Calculated properties

intermetallic KRb3Li2Bi2 in Pm by HSE06 → mean separation ⟨d⟩ between rubidium and its 15 closest neighbors 4.150 Å, mean separation ⟨d⟩ between potassium and its 15 closest neighbors 4.149 Å